DFT results

| Crystal | Symmetry | System | Method | Bulk modulus [GPa] |
|---|---|---|---|---|
| ReGaBeO6 | No. 18 | - | r²SCAN+rVV10 | 41 |
| Ni3In4Ga | R-3m | - | r2SCAN | 106 |
| CoNiSe2 | No. 164 | - | PBE | 124 |
| Bi2YLi3 | No. 164 | - | r2SCAN | 42 |
| AlCu4Zr | No. 216 | - | r2SCAN | 149 |
| Be2FeZr | No. 166 | no spin | r2SCAN | 150 |
| Zr2MgN3 | No. 71 | - | r2SCAN | 225 |
| AlNdCaO4 | No. 129 | - | r²SCAN+rVV10 | 175 |